Computed values

With ωB97M-V//ωB97X-D3(BJ), we obtain for the post-reaction complex of the abstraction TaCl5 + SiH3 → TaCl4 + SiH3Cl in the gas phase (doublet spin state) (remark: not checked against measurements; strong spin-orbit coupling is left out) an enthalpy at 298 K with respect to the infinitely separated reactants of -141.3 kJ mol⁻¹.
With HSE06 (partly with r²SCAN force constants) + T-matrix and Boltzmann transport, we obtain for substitutional Y on the Ga site (Y_Ga) in gallium phosphide (neutral, defect concentration 1 × 10²⁰ cm⁻³) (remark: the same calculation in r2SCAN missed its lab check; from a small supercell, whose images affect the defect strongly) a kL (T = 300 K, boundary scattering length 20 nm) of 6.29 W m-1 K-1, a kL (T = 300 K, boundary scattering length 100 nm) of 12.7 W m-1 K-1 and a kL (T = 300 K, boundary scattering length 1000 nm) of 21.2 W m-1 K-1.
With r²SCAN + transition-state theory, we obtain for hydrogen interstitial defect in a-In-Zn-O, In/Zn = 1/5 (150-atom cell, configuration 6) (remark: a learned potential made the glass; not checked against measurements) a DH/DD at 100 °C of 1.5, a DH/DD at 200 °C of 1.4, a DH/DD at 300 °C of 1.4 and a DH/DD at 400 °C of 1.4.
With HSE06 on r²SCAN+rVV10 geometries, we obtain for a free-standing (010) film of 2 cation layers cut from polar orthorhombic (Pca21) ZrO2 (polar axis c, bare) (remark: not checked against measurements; the film left that phase as it relaxed, and what it became depends on the search) a slab energy in excess of the bulk crystal divided by the total area of both surfaces of 1.160 J/m², a relative energy with the bulk monoclinic (P21/c) phase set to zero of 1033.1 meV per cation and an abs(E_vac(top face) − E_vac(bottom face)) of 0.00 eV.
Calculations on an O atom (bonded to 1 In and 2 Zn at 1.95 to 2.03 Å) in amorphous In-Ga-Zn oxide (In:Ga:Zn = 1:3:6) (defect-free, quenched sample 4) with DFT-r2SCAN (remark: such values missed their lab check; a learned potential made the glass) yield a ¹⁷O quadrupole coupling constant (C_Q) of 6.03 MHz and a quadrupolar asymmetry of 0.28.
Calculations on a hydrogen ion (proton) bound to O at the 180° ferroelectric domain wall on (100) in polar orthorhombic (Pca2₁) Hf0.5Zr0.5O2 (tetragonal pattern preserved, polar layers aligned, layered cation ordering along c, charge state +1, defect at (0.25, 0.75, 0.25) in the nonpolar parent cell, 3-fold coordinated O site, one defect per 51 Å² of wall area) with r²SCAN on r²SCAN+rVV10 geometries (remark: not checked against measurements; uncorrected for its images' field, which can attract the wall) yield an absolute energy difference between the two domains of 0.021 eV.
Calculations on the etch step (*N)3Si(NH2) + H2O(g) → (*N)2Si(NH2)(OH) + *NH (H2O breaking the Si-N back bond) on amorphous Si3N4 functionalized with NH2 (4.3/nm²) and NH (4.3/nm²) (Si site, reactant r(Si-N) = 1.73, 1.73, 1.79, 1.79 Å, rupture of the 1.79 Å bond, A_cell = 1.16 nm²) with transition-state theory on rev-vdW-DF2//r²SCAN+rVV10 (remark: r2SCAN+rVV10 missed its lab check on barriers; its edge-sharing tetrahedra may be unusually reactive; one patch of a glass that a learned potential made; one site of one small amorphous model; the surface is metastable, as it has a lower form) yield a log10 of the reaction rate per free site in s⁻¹ from the gas phase at 1 Torr and 25 °C of -1.8, a log10 of the reaction rate per free site in s⁻¹ from the gas phase at 1 Torr and 250 °C of -0.5, a log10 of the reaction rate per free site in s⁻¹ from the gas phase at 1 Torr and 600 °C of 0.2, a base-10 logarithm of the first-order rate constant in s⁻¹ for reaction of the adsorbed reactant at 25 °C of -1.0, a base-10 logarithm of the first-order rate constant in s⁻¹ for reaction of the adsorbed reactant at 250 °C of 4.6 and a base-10 logarithm of the first-order rate constant in s⁻¹ for reaction of the adsorbed reactant at 600 °C of 7.5.
With CCSD(T)//ωB97X-D3(BJ), we obtain for gaseous GaI (name: gallium monoiodide) (remark: not checked against measurements; probably a little low, as the bonds to iodine come out too short) an EA_vert of 0.33 eV and a first VDE of the corresponding monoanion of 0.56 eV.
With DFT-r2SCAN, we obtain for an Al interstitial (Al_i) in niobium carbide [Fm-3m] a net Bader charge of aluminum of 2.33 e, an Al magnetic moment of 0.0 μB, an Ω_rel of 17.7 Å^3, a minimum Al-C distance of 1.93 Å and a minimum Al-Nb distance of 2.35 Å.
With PBEsol on HSE06 geometries, we obtain for substitutional B on the Si site (B_Si) in hafnon (hafnium silicate) (charge +1, spin 1, about C2v symmetry, nucleus: Si with 4 O at 1.62 to 1.63 Å, 3.53 Å from the atom with the most spin, mean of 2 alike) (remark: a lower, rearranged state exists; another electronic state than HSE06's) a spin-up minus spin-down electron count in the atom's Voronoi cell of 0.000 electrons.
With r²SCAN+rVV10, we obtain for wurtzite AlN co-doped with Zn (16.7% of cation sites) and Si (16.7% of cation sites) ((0001) layer biaxially strained by +2%, one Al32Zn8Si8N48 quasirandom cell, no configurational averaging) an effective coordination number of nitrogen of 3.7 and an average bond length of N of 1.883 Å.
With HISS, we obtain for interstitial H near the interface of amorphous HfO2 on amorphous InGaZnO4 (0.3 Å into the amorphous HfO2 from interface 1, bonded to 1 O at charge +1, bonded to 1 In + 1 Zn at charge -1) (remark: one site in one model; its depth differs with its charge; the same calculation in HSE06 missed its lab check) an effective correlation energy U_eff at charge state 0 of -5.37 eV.
Calculations on a pair made of an O interstitial and substitutional B on the Si site (O_i–B_Si) in 4H-silicon carbide [P6_3mc] (4H polytype, charge 0, spin 1/2, on the hexagonal site of Si, about C1 symmetry, nucleus: O with 1 B at 1.38 Å and 1 C at 1.44 Å, part of the defect, 2.29 Å from the atom with the most spin) with r²SCAN on HSE06 geometries yield an oxygen-17 quadrupole coupling constant (QCC) of -9.82 MHz and a spin-up minus spin-down electron count in the atom's Voronoi cell of 0.070 electrons.
With ωB97M-V//ωB97X-D3(BJ), we obtain for the gas-phase dissociation Al(iPr)3 → Al(iPr)2 + iPr (remark: not checked against measurements) a ΔE_diss(0 K) of 3.10 eV.
Calculations on an O atom (bonded to 2 In and 1 Ga; 3.49 Å from the defect) at interstitial H (charge +1; as a hydroxyl; nearest metals In at 2.7 Å, In at 2.7 Å, In at 2.8 Å, In at 2.8 Å and In at 2.9 Å) in amorphous In-Ga-Zn-O (In:Ga:Zn = 10:1:1) with DFT-r2SCAN (remark: not checked against measurements; a learned potential made the glass; without the cell's charged background, about 0.2 eV higher per unit of positive charge; with the core hole its sign may differ) yield an initial-state O 1s core-level binding energy shift relative to the O average in the defect-free film of 0.24 eV and an initial-state O 1s core-level binding energy shift relative to the same atom in the defect-free structure of 0.13 eV.
With rev-vdW-DF2//r²SCAN+rVV10, we obtain for the reaction Hf(NMe2)3* + F* → Hf vacancy + HfF(NMe2)3(g) at a top Hf atom (originally bonded to 5 F and 1 O) on amorphous HfO2 (6.7 F nm⁻²) (1.19 nm² supercell) (remark: not checked against measurements; one patch of a glass that a learned potential made; the surface is metastable, as it has a lower form) a desorption energy of the etching product of 3.93 eV.
Calculations on Ti_Ni at the NiAl(110)/α-quartz SiO2(0001) coincidence interface with O-terminated SiO2 (A = 1.74 nm² per solute, coincidence lattice of 15:8 surface meshes, azimuthal rotation 30°, SiO2 strained by 2.9% and 0.8%) with DFT-r2SCAN (remark: this method missed its lab check; an idealized interface, with no sites tried inside the SiO2; the partner has distorted; the conductor would break within itself first; the fracture surfaces are metastable; the bare oxygen-rich face may have a lower form) yield a Rice-Wang change in cleavage work per impurity atom (negative when embrittling), impurity left on the NiAl side of the cleaved interface of 0.13 eV and a change in Griffith work of interfacial separation due to the solute, per unit area, solute on the NiAl free surface after cleavage of 0.01 J/m².
Calculations on a pair made of a native O interstitial and substitutional As on the Si site (O_i–As_Si) in low quartz (silica) (charge +1, C1 symmetry, atom: the defect's O, with 1 O and 1 As as neighbours) with DFT-r2SCAN yield a largest eigenvalue of the on-site force-constant matrix (all other atoms held fixed) of 33.8 eV/Å², an on-site IFC (intermediate axis, other atoms fixed) of 23.4 eV/Å² and a self-force constant along the softest principal axis with the rest of the lattice frozen of 3.66 eV/Å².
With rev-vdW-DF2, we obtain for the reaction 1/3 Ru(s) + RuH2(PF3)4(g) → 2/3 Ru2P(s) + 10/3 PF3(g) + 2 HF(g) (remark: this method missed its lab check, putting depositions too far uphill) an E_elec(products) − E_elec(reactants) of 2.17 eV, a reaction free energy at 200 °C with each gas at 1 bar of -1.12 eV, a reaction free energy at 300 °C with each gas at 1 bar of -1.77 eV and a reaction free energy at 400 °C with each gas at 1 bar of -2.41 eV.
With ωB97M-V/SMD//B3LYP-D4 with 12 explicit outer waters, we obtain for [In(NH3)2(OH)(H2O)3]²⁺ in aqueous solution (geometry: octahedral, multiplicity: 1) a total charge on the outer waters from IAO population analysis of 0.37 e.
Calculations on the reaction Si-CH3 + H2 → Si-H + CH4 of one molecule with one Si-CH3 bond in organosilicate glass (SiCOH) with CH3/Si = 2/3 (Si27C18O45H54 model) (one representative site, d(Si–C) = 1.83 Å, attacked Si bound to 3 O + 1 C, leaving C to 3 H + 1 Si, ∠Si–C–X = 109°, 110°, 113°) with r²SCAN+rVV10 (remark: not checked against measurements; the glass is a bond-switching model) yield an energy of the molecular precursor state relative to the gas-phase molecule plus the empty glass of -0.09 eV.
With r²SCAN+rVV10, we obtain for layered hexagonal (held flat) GaN with La on 8.33% of the cation sites (clamped to the wurtzite phase's (0001) plane at +3% biaxial strain, one quasi-random Ga44La4N48 cell) a Bader charge of Ga (average) of 1.67 e, a Bader charge of La (average) of 1.84 e and a Bader charge of N (average) of -1.69 e.
Calculations on the Bi–vacancy pair (Vac_Si–Bi_Si) in silicon (N↑ − N↓ equivalent to 2 μB at q = +1 and 1 μB at q = 0) with DFT-r2SCAN (remark: the spin is unsure; may be a broken-symmetry spin state; such values missed their lab check) yield an emission linewidth at 0 K for electron capture by the +1 charge state of 0.04 eV.
With rev-vdW-DF2, we obtain for the reaction Ti(N(CH3)2)* → Ti(CH3NCH2)* + H* on Si/Ti-terminated Ti5Si3(0001) (remark: this method puts whole depositions too far uphill; the program warned about an electronic state) a reaction energy with each species adsorbed separately of -1.59 eV.
With one-shot HSE06 on r²SCAN+rVV10 orbitals and geometries, we obtain for a freestanding (101)-oriented Hf0.5Zr0.5O2 thin film 6 cation layers thick, cut from the ferroelectric orthorhombic Pca2_1 phase (P ∥ c, alternating Hf/Zr planes, unpassivated) (remark: not checked against measurements; the k-mesh can miss a band edge) an electron affinity of the P+ face measured from the bulk EC of 1.58 eV and an EA (bulk band edge, negative polar face) of 2.48 eV.
Calculations on oxygen vacancy near the a-HfO2/a-InGa3Zn2O8 interface (0.1 Å into the amorphous HfO2 from interface 2, total charge +1, reaction: H in the O vacancy → the vacancy + H on a nearby anion) with r²SCAN + transition-state theory with a kT/h prefactor (remark: one path at one site in one model; not checked against measurements) yield a lg(kf/s⁻¹), ZPE-corrected, at 125 °C of -4.8 and a lg(kf/s⁻¹), ZPE-corrected, at 400 °C of 2.7.
Calculations on the reaction CH3* + H* → CH4(g) (recombinative desorption) at two neighbouring rebonded atoms at a step's foot (Si-CH3 and Ge-H) on otherwise Cl-covered Si(001)-2×1 with rebonded SB steps (4.73 nm² cell) with transition-state theory on rev-vdW-DF2//r²SCAN+rVV10 (remark: r2SCAN+rVV10 missed its lab check on barriers) yield a log10 of the rate constant in s⁻¹ at 400 °C of -4.1, a log10 of the rate constant in s⁻¹ at 600 °C of -0.1, a log10 of the rate constant in s⁻¹ at 800 °C of 2.5 and a log10 of the rate constant in s⁻¹ at 1000 °C of 4.2.
Calculations on a Cl atom (bonded to Mo, and to 2 Cu of the surface; one of 2 alike) of intact adsorbed MoOCl4 on adsorbate-free Cu(111) (coverage = 1.14/nm2) with r²SCAN ΔSCF on r²SCAN+rVV10 geometries (remark: its lab check passed, but had no case like this; at best metastable, as a reacted form is lower) yield a Cl 2p3/2 core-level binding energy (CLBE, Fermi-level reference, aligned to one measured peak) of 198.76 eV.
With transition-state theory on optB88-vdW//r²SCAN+rVV10, we obtain for the reaction [C4H7O]* + MoCl5 → Cl* + [C4H7O]MoCl4* at a full inhibitor layer of butanal (bound by butanal → C4H7O* + ½ H2; 5.9 per nm²), less one molecule per cell, on clean molybdenum (110) surface (A = 1.54 nm², P = 10 Pa) (remark: not checked against measurements; each molecule is taken to wait as the bound ion; from a constrained structure, not a true saddle; the adsorbed precursor is ionized, so this holds only at about one per cell; the product can fall back, so it assumes a further step that takes 1 s; the rate leaves out the wait in a deeper state, so may be far too fast; the top may be a constrained point on the way into the layer; with estimated vibrations) a log10 of the site-normalised net rate (s⁻¹) at 250 °C, parallel reactions not considered of -0.7, a log10 of the site-normalised net rate (s⁻¹) at 400 °C, parallel reactions not considered of -2.2 and a log10 of the site-normalised net rate (s⁻¹) at 550 °C, parallel reactions not considered of -4.4.
Calculations on La-substituted wurtzite Al0.75Sc0.25N (8.33% cation-site substitution) ((0001) layer biaxially strained by +1%, one Al32Sc12La4N48 quasirandom cell, no configurational averaging) with r²SCAN+rVV10 yield a Bader charge of Al (average) of 2.48 e, a Bader charge of La (average) of 1.80 e, a Bader charge of Sc (average) of 1.89 e and a Bader charge of N (average) of -2.28 e.
Calculations on S substituting for Al at the Σ5 (310)[001] symmetric tilt grain boundary in L12 Al3Sc (0.95 solute atoms per nm²) with RPBE (remark: not checked against measurements) yield a segregation energy relative to the equivalent site in bulk Al3Sc (negative if bound), most stable site of -1.70 eV.
With CCSD(T) with measured sublimation enthalpies, we obtain for the reaction RhCp(CO)2(g) + 15/2 H2(g) → Rh(s) + 2 CO(g) + 5 CH4(g) a heat of reaction at 298 K (ΔH) of -4.60 eV.